Computed values

| Crystal | Symmetry | System | Method | Remark | Hole effective mass m_h* harmonically averaged over directions [mₑ] |
|---|---|---|---|---|---|
| Ba3ZrTi2O9 | No. 38 | -0.5% biaxial strain in the (001) plane | PBEsol | doubtful | 1.349 |
| C4H6N4O3S2 | No. 2 | at 3 GPa | r2SCAN+D3(BJ)-ATM | doubtful | 4.594 |